Calculated properties

W-Al compound WAl6 (space group Cmcm), (100) facet, slab: large / RPBE / RPBE-calculated chlorine adsorption energy ΔE_Cl* -1.39 eV / *OH adsorption energy ΔE from RPBE -1.09 eV / energy of adsorption of Cl minus that of OH using the Hammer–Hansen–Nørskov revised PBE (RPBE) functional -0.29 eV
orthorhombic MgN2Si (space group Pna2_1), (100) facet, slab: large / RPBE / RPBE-calculated chlorine adsorption energy ΔE_Cl* -1.16 eV / *OH adsorption energy ΔE from RPBE -0.98 eV / energy of adsorption of Cl minus that of OH using the Hammer–Hansen–Nørskov revised PBE (RPBE) functional -0.18 eV
iridium zinc boride (Ir12Zn12B) (space group Cm), (100) facet, slab: large / RPBE / RPBE-calculated chlorine adsorption energy ΔE_Cl* -1.50 eV / *OH adsorption energy ΔE from RPBE -1.76 eV / energy of adsorption of Cl minus that of OH using the Hammer–Hansen–Nørskov revised PBE (RPBE) functional 0.26 eV
cobalt gallium antimonide (Co9Ga8Sb2) (space group C2/m), (001) facet, slab: large / RPBE (remark: relaxed again into space group P-3m1, with a volume 10% larger than its try's) / RPBE-calculated chlorine adsorption energy ΔE_Cl* 0.03 eV